Calculated properties

crystal & space group & system & theory & near-Fermi-level density of states (DOS, window half-width ≈ 0.4 eV) [states/eV per atom] \\
\hline
WInO$_{4}$ & #14 & F-for-O substitution (2-fold site), 1/16 substitution & r²SCAN+D3(BJ)-ATM & 0.409 \\
TiPtSi & #186 & Zn-for-Pt substitution, 1/12 substitution & GGA-PBEsol & 0.467 \\